Simulation summary

At the LAK level, MnO₂ (space group Pnnm) shows a magnetic moment of 0.00 μB per atom.
At the DFT (PBE) level, a 2D sheet of FeTe shows a magnetic moment of 0.97 μB per atom.
According to DFT (PBEsol), a 2D sheet of NiFI has a magnetic moment of 0.58 μB per atom.
At the RPBE level, HCrO2 (space group Pm) (-1.2% uniaxial strain along [001]) shows a magnetic moment of 0.00 μB per atom.
At the DFT (PBEsol) level, RhCu (space group P6₃/mmc) (on the lattice of CoCu) shows a magnetic moment of 0.00 μB per atom.
According to DFT (PBEsol), Pt4GeV (space group P-6m2) has a magnetic moment of 0.22 μB per atom.
According to revPBE, Mn₂FeO₃ (space group P-3m1) has a magnetic moment of 0.00 μB per atom.
At the DFT (PBE) level, Mn2FeNi9 (space group P4/mmm) shows a magnetic moment of 1.26 μB per atom.
According to SCAN, CoNiB (space group Fmmm) (at 16 GPa) has a magnetic moment of 0.39 μB per atom.
According to DFT (PBEsol), fcc Co has a magnetic moment of 1.64 μB per atom. When it is measured, the saturation moment per atom is 1.7 μB (fcc, approximate value).
According to WC, Fe₃SSe₂ (space group P-3m1) has a magnetic moment of 0.92 μB per atom.
According to DFT (PBE), MnPtAgPb (space group F-43m) has a magnetic moment of 1.06 μB per atom.
According to DFT-LDA, Fe (space group Im-3m) (+1.6% biaxial strain in the (001) plane) has a magnetic moment of 2.00 μB per atom. Experiment gives unstrained Fe (bcc, Im-3m) a saturation moment per atom of 2.219 μB (extrapolated to 0 K).
According to DFT (PBEsol), Co₇Rh (space group Amm2) has a magnetic moment of 1.45 μB per atom.
According to AM05, HfVCSi (space group R3m) has a magnetic moment of 0.10 μB per atom.
According to r2SCAN meta-GGA, Sr₂LuVO₆ (space group Fm-3m) has a magnetic moment of 0.00 μB per atom.
According to DFT (PBE), a 2D sheet of CrSe₂ has a magnetic moment of 0.71 μB per atom.
At the DFT (PBE) level, FeMn3Te4 (space group C2/m) shows a magnetic moment of 0.14 μB per atom.
According to rev-vdW-DF2, ZrMoPtSe6 (space group R3) has a magnetic moment of 0.22 μB per atom.
According to DFT (PBEsol), Co₂Ag₃Ru (space group P2/m) has a magnetic moment of 0.65 μB per atom.
At the rev-vdW-DF2 level, CrS₂ (space group Fd-3m) (started as R-3m) shows a magnetic moment of 0.67 μB per atom.
At the DFT (PBE) level, Fe4In3C2 (space group P4/mmm) shows a magnetic moment of 0.73 μB per atom.
According to DFT (PBEsol), SrFeO₂ (space group P4/mmm) (+2.4% biaxial strain in the (001) plane) has a magnetic moment of 0.80 μB per atom.
At the DFT (PBE) level, Sr2SbVO6 (space group Pm) (+2% uniaxial strain along [100]) (remark: doubtful: the k-mesh, or the interpolation on it, may be too coarse) shows a magnetic moment of 0.07 μB per atom.